According to DFT-HSE06, Li(Mg)–Na(Mg) in cubic magnesium oxide in Fm-3m (charge 0, spin 1, about C2v symmetry, nucleus: Mg with 6 O at 2.02 to 2.14 Å, 2.14 Å from the atom with the most spin, mean of 2 alike) (remark: HSE06, which gave the structure, may spread the hole too far) has a ²⁵Mg nuclear quadrupole coupling constant of 3.36 MHz, a quadrupolar asymmetry parameter ηQ of 0.74, a Voronoi spin population of the atom of 0.002 electrons, a PAW-sphere s spin population of the atom of -0.002 electrons and a d-projected spin magnetization within the atom's PAW sphere of 0.002 electrons.